Calculated properties

Compound, Symmetry, Case, Method, Result
Li2Al2SiO6, "C222, #21", -, AFQMC on cohesion (with the RPA's size correction), cohesive energy from auxiliary-field quantum Monte Carlo 5.90 eV/atom; fraction of the cohesive energy due to electron correlation 28 %
NiSO4, "Cmcm, #63", -, r2SCAN+U, magnetic polarization J 0.00 T; energy gain of the FM state over the most stable alternative spin configuration -10 meV per magnetic atom
MgBe2H6, "C2/c, #15", -, r2SCAN+rVV10, volumetric mass density 1.04 g/cm3; decomposition energy ΔEd (compound minus competing phases) 18 meV/atom; cohesive energy 2.76 eV/atom
Ca2AlCrO5, "Ima2, #46", (110) surface, r²SCAN, surface formation energy 1.6 J/m²